First-principles data

LDA predicts that NiSi<sub>2</sub> (space group Fm-3m) has a calculated band gap of 0.00 eV.
r²SCAN predicts that Hf4C3S (space group Cmmm) has a calculated band gap of 0.00 eV.
PBE0@PBE predicts that a free-standing 2D crystal of HfSSe (two monolayers stacked with a 180° twist, selenium above sulfur) has a calculated band gap of 2.22 eV.
HISS gives Ag<sub>2</sub>GeSiY<sub>2</sub> (space group P-6m2) (1/1 SL) a calculated band gap of 0.00 eV.
HSE06 predicts that Zr2InAl (space group Cmmm) has a calculated band gap of 0.00 eV.
HSE06 predicts that CuPt-ordered AlAs<sub>2</sub>Ga has a calculated band gap of 1.74 eV.
MVS gives CoCrIr (space group P2<sub>1</sub>/m) a calculated band gap of 0.00 eV.
rVV10 predicts that a sheet of Co2AsTe2 (two layers, turned 180°, Te over Co) has a calculated band gap of 0.00 eV.
HSEsol gives P<sub>2</sub>ScZr (space group R-3m) a calculated band gap of 0.00 eV.
HSE06+D3(BJ) predicts that a free-standing 2D crystal of NiTe (bilayer, parallel stacking, Te over Ni) has a calculated band gap of 0.00 eV.
AM05 predicts that CaO<sub>4</sub>Sb<sub>2</sub> (space group C2/m) has a calculated band gap of 2.13 eV.
LAK predicts that PdRu (space group P-3m1) (2/2 SL) has a calculated band gap of 0.00 eV.